DFT results

crystal	symmetry	method	calculated band gap E_g [eV]
tetragonal SrAuBi	I4_1md	PBEsol	0.00